Simulation summary

We ran r²SCAN on HSE06 geometries on Nb on Ga's site in wurtzite GaN (P63mc) (charge 0, spin 1, about C3v symmetry, nucleus: N with 4 Ga at 1.94 to 1.96 Å, 5.07 Å from the atom with the most spin, mean of 3 alike) and found that its e²Qq/h (¹⁴N) is -0.04 MHz and its net spin within the atom's Voronoi cell is 0.004 electrons.
We ran r²SCAN on HSE06 geometries on Ca_Al-Si_Al in wurtzite AlN (P63mc, No. 186) (charge +1, spin 1/2, about C1 symmetry, nucleus: N with 3 Al at 1.90 to 1.94 Å and 1 Ca at 2.22 Å, with the most spin) and found that its e²Qq/h (¹⁴N) is 4.58 MHz and its net spin within the atom's Voronoi cell is 0.691 electrons.